DFT results

[BEEF-vdW on rev-vdW-DF2 geometries] adsorbate-free Ta(110) surface, ordered monolayer of the carboxylic acid C19H38O2 (R-COOH → RCOO* + ½ H2, R = octadecyl) (remark: not checked against measurements; a small difference, which magnifies errors; at one density or more, a carboxylate has bent over, and binds through its carbon too): reaction energy per added molecule (on going from 3.72 to 4.35 per nm², negative if favourable) = -3.8 eV, reaction energy per added molecule (on going from 4.35 to 5.21 per nm², negative if favourable) = -1.3 eV
[GGA-PBEsol] single Bi adatom at a type-A step edge (square microfacet) of Os(0001) (remark: the same calculation in r2SCAN+rVV10 missed its lab check on barriers): hopping barrier on the upper terrace = 0.161 eV, hopping barrier along the step's foot = 0.575 eV, barrier for descending the step by a hop, from its upper edge = 0.178 eV, Ehrlich-Schwoebel barrier by a hop (descent saddle less terrace saddle) = -0.015 eV
[HISS] rutile titanium dioxide in P4₂/mnm, iridium replacing titanium (Ir_{Ti}), N↑ − N↓ equivalent to 1 μB at q = 0 and 0 μB at q = -1 (remark: depends on the cell's size; such values missed their lab check): relaxation energy (charge 0, from the geometry of charge -1) = 0.76 eV, Huang Rhys factor (charge 0, from the geometry of charge -1) = 11, effective phonon energy (charge 0, along the 0/-1 configuration coordinate) = 60 meV, relaxation energy (charge -1, from the geometry of charge 0) = 0.75 eV, Huang Rhys factor (charge -1, from the geometry of charge 0) = 11, effective phonon energy (charge -1, along the 0/-1 configuration coordinate) = 59 meV
[PBE0-D3(BJ)//ωB97X-D3(BJ)] the gas-phase abstraction RhH(PF3)4 + Cl → Rh(PF3)4 + HCl (remark: the same calculation in ωB97M-V missed its lab check on activation energies): activation enthalpy at 298 K (from separated reactants, doublet path) = -72.0 kJ/mol
[HISS] gallium vacancy near the heterointerface of pseudomorphic In₀.₅Ga₀.₅As grown on InP(001), In₀.₅Ga₀.₅As side of interface 1, depth 5.2 Å, 4 As first neighbours (remark: one site in one model; the defect moves or rebonds away from this site; not converged with the cell's size; a broken-symmetry spin state; the same calculation in HSE06 missed its lab check): effective correlation energy U (charge 0) = -0.60 eV
[r2SCAN+rVV10] silicon and titanium co-doped ZrO₂, monoclinic P21/c polymorph, 6.25% and 6.25% of cation sites respectively, unstressed, disorder represented by a single Zr₂₈Si₂Ti₂O₆₄ quasirandom cell (remark: the monoclinic phase is strongly distorted): mean Bader charge of Zr = 2.69 e
[BEEF-vdW on rescaled rev-vdW-DF2 geometries] Ag in place of one Ti atom 5.1 Å below the Si/Ti-terminated TiSi(210) surface, axes b < c < a (remark: the same calculation in rev-vdW-DF2 missed its lab check on pure metals): substitution energy (Ag taken from solid Ag, Ti returned to solid Ti) = 3.39 eV
[r²SCAN] amorphous form of In₂O₃, O atom (bonded to 4 In at 2.13 to 2.23 Å), defect-free quenched configuration #7 (remark: such values missed their lab check; a learned potential made the glass): quadrupole coupling C_Q of ¹⁷O = 1.21 MHz, field-gradient asymmetry η = 0.68